Calculated properties

monoclinic AuPO<sub>4</sub> (C2/c, No. 15), Ge<sub>Au</sub>, 1 of 6 replaced / HSE06 hybrid DFT / cell length a 7.775 Å / unit-cell edge length b 5.878 Å / lattice parameter c 7.701 Å / doped-site bond distance d<sub>avg</sub>, averaged over the 4 nearest neighbours 1.784 Å / ΔV<sub>atom</sub>/V<sub>atom</sub> -1.214 %
rhombohedral Mg<sub>25</sub>Sn<sub>2</sub>Te<sub>27</sub> (R3m, No. 160), well-separated dopants / r2SCAN meta-GGA / calculated width of the largest electronic gap close to E<sub>F</sub> 1.584 eV / calculated energy separation between the highest filled and lowest empty states 1.584 eV
orthorhombic TaMoCo<sub>4</sub>Pt<sub>2</sub> (Amm2, No. 38), neutral Ta<sub>Pt</sub> (site 1 of 2), 32-atom simulation cell, with respect to the elemental phases / BEEF-vdW (remark: doubtful: it includes the strain energy of another functional's geometry) / ΔE<sub>f</sub> 1.39 eV
monoclinic Na<sub>2</sub>CS<sub>3</sub> (C2/c, No. 15), neutral V<sub>C</sub>, 36-atom simulation cell, with respect to the elemental phases / HSE06 hybrid DFT (remark: doubtful: it includes the strain energy of another functional's geometry) / ΔE<sub>f</sub> -0.26 eV
tetragonal Ag<sub>2</sub>CuVTe<sub>4</sub> (P-42m, No. 111), Cd<sub>Cu</sub>, 1 of 4 replaced / PET-OMat-S (machine-learned potential) / energy of substitution -0.09 eV
tetragonal YScAs(100) slab (P4/nmm, No. 129), 8.1 Å thick / MS-PBEl / electron work function 3.25 eV
hexagonal Y<sub>3</sub>PtIn<sub>5</sub>(10-10) slab (P-62m, No. 189), 12.8 Å thick / DFT-LDA / electron work function 3.45 eV
triclinic Hf<sub>2</sub>Zr<sub>5</sub>TaON<sub>7</sub> (P1, No. 1), well-separated dopants / r2SCAN meta-GGA (remark: doubtful: the reference from which the result counts may be unsound) / pair interaction energy E<sub>int</sub> (negative values indicate attraction) 0.278 eV